{"formula": "aqueous cleavage of the Ga-O bond of [Ga(OH)3-OSi(OH)3]⁻ (a cluster model of a silicate of Ga) by H2O2 (keeping its O-O bond)", "case": "3 further explicit waters, etchant at 1 mol/L, an alternative to the lowest path found, a path on which the metal first binds the new group", "xc": "PBE0-D3(BJ)/SMD//B3LYP-D4", "remark": "this method missed its lab check; the metal has fewer neighbors than in many solids, so may react far more easily than its film; the metal may hold too few waters; ωB97M-V's barriers on metals are below measured ones; forms with a further bridge, which can be much lower, were left out", "free energy of activation ΔG_act (25 °C, max. rise from reactants or any prior minimum) [kJ/mol]": 71.3}
{"formula": "Zn2SnO4 (P4122) with W on 6.25% of the Zn sites (1.5×10²¹ cm⁻³)", "case": "periodic array of neutral dopants, site beside 6 O, at the undoped r2SCAN lattice, site symmetry 2, no spin-orbit coupling", "xc": "HSE06 on r2SCAN geometries", "remark": "this method missed its lab check", "calculated ΔEg on doping (host-like band edges) [eV]": -0.057}
{"formula": "low-cristobalite SiO2(101) (single-silanol coverage: 4.9 nm⁻²)", "case": "band of the Si-O stretch of O bonded to Si and Sn (mixed with the Sn-O stretch of O bonded to Si and Sn; one mode per cell) at the reacting site after the step Sn-O-H* + HfCl4 → Sn-O-HfCl3* + HCl (earlier: SnCl4 binds at O-H and loses Cl as HCl, then H2O replaces the grafted group's Cl with OH, releasing HCl (three times)), 1.6 nm² cell", "xc": "rev-vdW-DF2", "remark": "not checked against measurements; the product may have lower forms", "per-cell infrared absorption intensity for light polarized normal to the surface [km/mol]": 230}
{"formula": "hydroxylated (0001) surface of wurtzite ZnO, with bridging OH at 5.6 nm⁻²", "case": "etch step *Zn + *OH + HF(g) + NH3(g) → *Zn-F + H2O(g) + NH3(g) (HF turning OH into H2O, with NH3 as the proton's relay), 1.08 nm² cell", "xc": "r2SCAN+rVV10", "remark": "the polar slab has an unscreened field", "equilibrium length of the product's new Zn-F bond [Å]": 1.89}
{"formula": "H2O* → OH* + H* on Ru(0001) already carrying 6.9 × 10¹⁴ CH3/cm²", "case": "1.02 nm² cell", "xc": "r2SCAN+rVV10//rev-vdW-DF2", "remark": "not checked against measurements", "ΔE_rxn (species adsorbed separately) [eV]": -0.23}
{"formula": "4H-SiC", "sg": "P63mc", "case": "Al on Si's site next to Cl on C's site, 4H polytype, charge 0, on the Si site with 4 C at 1.89 to 1.90 Å and the C site with 4 Si at 1.88 to 1.90 Å", "xc": "r2SCAN", "Bader atomic charge at a single C site (distance to defect centre: 4.0 Å) [e]": -2.75, "Bader charge of one C atom 4.1 Å from the defect center (lower value of the 2 types at that distance) [e]": -2.81, "Bader charge of one C atom 4.1 Å from the defect center (higher value of the 2 types at that distance) [e]": -2.75}
{"formula": "antipolar orthorhombic Pbca HfO2 with cation fractions of 3.12% strontium and 6.25% niobium", "case": "stress-free, one quasi-random Hf29Nb2SrO64 cell", "xc": "HSE06 on r2SCAN+rVV10 geometries", "remark": "not checked against measurements", "calculated bandgap (counting any defect levels) [eV]": 4.58}
{"formula": "Bi_3 on hydroxylated m-HfO2(-111) (2.3 terminal and 2.3 bridging OH groups per nm²)", "case": "unreacted with the surface", "xc": "rev-vdW-DF2", "remark": "the same calculation in r2SCAN+rVV10 missed its lab check", "energy of the non-flat (heaped or upright) geometry referenced to the flat-lying geometry [eV]": -0.03}
{"formula": "bare Ir(111) surface", "case": "band of the symmetric Ir-N stretch of N bonded to two C and two Ir (mixed with the skeletal bend at Si bonded to three C and Ir; one mode per cell) at the reacting site before the step SiMe3* → SiMe2* + Me* (earlier: SiMe3(NMe2) dissociates at its bond to NMe2), 1.0 nm² cell", "xc": "PBEsol", "remark": "not checked against measurements", "per-cell infrared absorption intensity for light polarized normal to the surface [km/mol]": 1.0}
{"formula": "GaAlSb2", "sg": "P-4m2", "case": "Pb dopant on an Al site, an ordered alloy", "xc": "DD-RSH-CAM", "remark": "spin-orbit coupling matters here, and is left out; this method missed its lab check", "donor level (+/0) above Ev [eV]": 1.00, "donor ionization energy (+/0) [eV]": 0.16}
{"formula": "the aqueous cleavage of the Si-C bond of SiF3-CH2OH (a cluster model of a low-k film, as made or after a plasma) by F⁻", "case": "3 further explicit waters, etchant at 1 mol/L, associative path", "xc": "ωB97M-V/C-PCM//B3LYP-D4", "remark": "this method missed its lab check; the change with temperature is unreliable", "log10 of the reaction rate per bond in 1/s from the Eyring equation at 80 °C with 1 M etchant": -5.4}
{"formula": "interface-adjacent H interstitial in the HfO2/GaAs(110) heterostructure", "case": "1.9 Å into the GaAs from interface 2, the lower (110) face of GaAs against HfO2, bonded to 1 As + 1 Ga at charge +1, bonded to 1 Ga at charge -1", "xc": "HISS", "remark": "one site in one model; a metastable level in HSE06; its depth differs with its charge; the same calculation in HSE06 missed its lab check", "thermodynamic charge transition level ε(+1/0) referenced to the GaAs valence band maximum [eV]": 1.25}
{"formula": "TaN (tantalum nitride)", "sg": "P-62m", "case": "Br(i) diffusion, at rest Br takes a site of N and pushes that atom out", "xc": "r2SCAN", "remark": "not checked against measurements; the small cell strains the interstitial, raising its energy; the small cell strains the saddle, raising its energy; a lower path may have been missed", "activation energy for migration along [001] neglecting zero-point energy [eV]": 3.71, "zero-point-corrected activation energy for migration in the [001] direction [eV]": 3.70}
{"formula": "a-Al2O3 between two TaN(001) contacts (4.8 extra O/nm²)", "case": "added Si atom (bonded to 4 O at 1.62 to 1.72 Å; 2.9 Å into the amorphous Al2O3 from the electrode's outer plane) at Si on Al's site (2.9 Å into the amorphous Al2O3 from the electrode's outer plane) in a stack", "xc": "r2SCAN", "remark": "one small model of the interface; the stack has a lower, rebuilt form", "silicon net charge from Bader partitioning of the ground-state density [e]": 3.30, "increase in electron population on the core-hole atom from states within about 1 eV of the Fermi energy": 0.01}
{"formula": "amorphous Ga-Zn-O with Ga:Zn = 1:1", "case": "O atom (neighbours Ga at 1.85 Å (which has 4 O), Ga at 1.91 Å (4 O), Zn at 2.11 Å (4 O); 1.55 Å from the defect) at an O vacancy (charge +2; the missing O was bonded to 2 Ga and 2 Zn; nearest metals Ga at 1.8 Å, Ga at 2.0 Å, Zn at 2.1 Å, Zn at 2.6 Å and Zn at 3.4 Å)", "xc": "HSE06 ΔSCF on r2SCAN geometries", "remark": "not checked against measurements; a learned potential made the glass; without the cell's charged background, about 0.2 eV higher per unit of positive charge", "EB(O 1s) − ⟨EB(O 1s, defect-free film)⟩ [eV]": 0.60}
{"formula": "Ta (tantalum)", "sg": "Im-3m", "case": "random substitution of tantalum by molybdenum, 12.0 per 100 lattice sites", "xc": "r2SCAN on PBEsol geometries", "DOS at EF [states/(eV atom)]": 1.1}